First-principles data

I4/mmm TiGa3(001) on I4/mmm Ba2SnO4(001); r2SCAN+rVV10 (remark: this method failed a lab check: work of separation); work of separation W_sep 0.839 J/m²
PtSe2 (0001)/hexagonal BN (0001) interface; r2SCAN+rVV10 (remark: this method failed a lab check: work of separation); work of separation W_sep 0.323 J/m²